DFT (PBEsol) predicts that MgHg3S4 (P3m1) (+4.5% shear strain between [1-100] and [0001]) (remark: without LO-TO splitting) has a highest zone-center phonon frequency of 337 cm⁻¹.
PBEsol+D3(BJ) predicts that HgZnSn2Bi4 (I-4) (remark: doubtful: it includes the strain energy of another functional's geometry) has a formation energy of 0.21 eV per atom.
MACE-MPA-0 (machine-learned potential) gives Cu2InGaTe4 (I-4) (+2.25% biaxial strain in the (110) plane) a volume of 30.7 Å³ per atom.
PET-OMat-S (machine-learned potential) predicts that B2NAs (R3m) has a volume of 9.9 Å³ per atom.
r2SCAN meta-GGA predicts that Rh3Ir (Pm-3m) (uniaxial strain ∥ [001]: -1.5%) has a density of states within about 0.2 eV of the Fermi level of 1.208 states/eV per atom, a mean Fermi velocity of 5.316 10⁵ m/s, an energy relative to the unstrained cell of 3.569 meV/atom and a uniaxial stress, positive in tension of -5.533 GPa.
DFT (PBEsol) predicts that CsRbTl2Hg2S4 (P2) (+0.5% biaxial strain in the (001) plane) has a mean electronic relative permittivity of 5.308 and a long-wavelength refractive index (mean over directions) of 2.304.
DFT-LDA predicts that SrLaPt2As2 (P-3m1) (remark: doubtful: it includes the strain energy of another functional's geometry) has a formation energy of -1.15 eV per atom.
PET-OMat-S (machine-learned potential) predicts that La4Ti3O12 (R-3) (biaxially strained by -1.2% in the (11-20) plane) has an energy relative to the unstrained cell of 3.046 meV/atom and a mean in-plane stress, positive in tension of -3.321 GPa.
DFT-LDA gives CsRbSn2O3 (R-3m) (at 4.5 GPa) a volume of 20.9 Å³ per atom.
DFT (PBEsol) gives Ga3AlSb2As2 (Amm2) a longitudinal speed of sound in a polycrystal of 4.514 km/s, a transverse speed of sound in a polycrystal of 2.570 km/s and an elastic Debye temperature of 288.4 K.
r2SCAN meta-GGA predicts that SnPb3C2Ge2 (Pmm2) (-0.8% biaxial strain in the (001) plane) (remark: without LO-TO splitting) has a highest zone-center phonon frequency of 471 cm⁻¹.
HSE06 hybrid DFT predicts that Zr2Ge (I4/mcm) (remark: without LO-TO splitting) has a highest zone-center phonon frequency of 261 cm⁻¹.